First-principles data

Crystal  Case  Method  Remark  Equilibrium trap charge state with the Fermi level at Ev of GaN [e]  Stable charge state at the CBM of GaN [e]
N vacancy with added F near the interface of SiO2 on the polar faces of GaN  1.3 Å into the GaN from interface 1, the Ga face, (0001), of GaN against SiO2  DFT-r2SCAN  one site in one model; shallow levels aren't counted; its depth differs with its charge  2  0.00